Calculated properties

CrCS (Pmn2<sub>1</sub>, orthorhombic), (100) slab, 4.3 Å slab by r2SCAN (remark: doubtful: it includes the strain energy of another functional's geometry) → surface energy 0.83 J m-2
Sc<sub>6</sub>InN<sub>7</sub> (R-3m, rhombohedral), neutral vacancy on the nitrogen sublattice (site 3 of 4), pure-element reservoirs, 42-atom supercell by PBEsol → formation energy 3.48 eV
1T-TiTe2 (P-3m1), sheet, 1 layer by r2SCAN → near-Fermi-level density of states (DOS, window half-width ≈ 0.2 eV) 0.414 states/eV per atom
Al<sub>2</sub>SeS (Pmn2<sub>1</sub>, orthorhombic), (100) slab, 3.7 Å slab by HSE06@PBE → calculated direct band gap 3.100 eV
In (I4/mmm) by PBE → B<sub>0</sub> 35 GPa [expt.: bulk modulus 41.1 GPa (tetragonal, 298 K)]
MnZnCl<sub>4</sub> (C2/m, monoclinic), 2D sheet, 2-layer-thick film by vdW-DF → electron affinity χ 4.44 eV
PdSn, thin film exposing the (100) face, ~9 Å thick by PBE → vacuum work function 4.26 eV
MgZnHg<sub>2</sub>Te<sub>4</sub> (I-4, tetragonal) by PBEsol → crystal density 6.421 g/cc, mean nearest-neighbour (NN) spacing 2.696 Å, lattice parameter along the a axis 6.362 Å, c-axis length 12.79 Å, mean Zn–neighbor distance (4 nearest neighbors) 2.631 Å, mean Hg–neighbor distance (4 nearest neighbors) 2.819 Å
In6PAs5 (Pm) by r2SCAN → lattice parameter along the a axis 7.441 Å, cell length b 4.297 Å, c-axis length 10.52 Å
VMn (Pm-3m, cubic), (110) slab, 6.0 Å slab by revPBE (remark: doubtful) → calculated E<sub>g</sub> 0.00 eV
Ga4AlP5 (Cm), As substituting for P (site 4 of 5), 1 in 15 by PET-OMat-S+D3(BJ) (machine-learned potential) → energy of substitution 0.35 eV
AsPS3 (P21/c), sheet, 4 layers by PBE+D3(BJ) → mean nearest-neighbour (NN) spacing 2.169 Å, separation of the outermost nuclei along the surface normal 17.01 Å, mean layer spacing 4.716 Å